Ru₁₂LaB₆ [R3̄m] by r2SCAN meta-GGA → V/N 12.5 Å³ per atom